First-principles data

Formula, Symmetry, Case, Method, Remark, Result
NiBaSi(001) surface, Cmce, 3.8 Å film, BEEF-vdW, -, ionization energy 4.44 eV
MgSnIn4S8, R3m, "neutral S vacancy (next to 2 In, 1 Mg and 1 Sn), 28-atom cell", DFT-HSE06, "doubtful: the average over energy may be far from the value at the Fermi level itself, and can even change the other way", electronic density of states near the Fermi level (within about 0.4 eV) 0.014 states/eV per atom
LaFeIn5, P4/mmm, "neutral La interstitial, 28-atom cell", DFT-HSE06, not the ground state, electronic density of states near the Fermi level (within about 0.4 eV) 0.343 states/eV per atom; spin polarization P close to the Fermi level 0.23 %; total spin magnetic moment of the cell 10.91 μ_B; maximum local spin moment 2.877 μ_B
Bi4Ba3O12, Im-3, "neutral V_Bi defect, 38-atom cell", DFT-PBEsol, -, average nearest-neighbor outward relaxation at the defect site 0.146 Å; maximum host-atom displacement Δr_max 0.273 Å